Calculations on the F_O-Ti_Hf complex in HfSiO4 (hafnium(IV) silicate) (No. 141) (Q = 0, S = 1/2, point group ~Cs) with HSE06 yield an integrated spin density summed over all F sites of 0.02 electrons, an integrated spin density summed over all Hf sites of 0.01 electrons, an integrated spin density summed over all O sites of 0.05 electrons, an integrated spin density summed over all Si sites of 0.00 electrons and an integrated spin density summed over all Ti sites of 0.92 electrons.
With r2SCAN on HSE06 geometries, we obtain for the F_O-Li_Ga complex in β-gallium sesquioxide (spin-1/2 center with net charge 0 and roughly C1 symmetry, on the gallium site surrounded by 4 O at 1.84 Å on average and the oxygen site surrounded by 3 Ga at 1.91 Å on average) an integrated spin density summed over all F sites of 0.00 electrons, an integrated spin density summed over all Ga sites of -0.02 electrons, an integrated spin density summed over all Li sites of 0.00 electrons and an integrated spin density summed over all O sites of 1.03 electrons.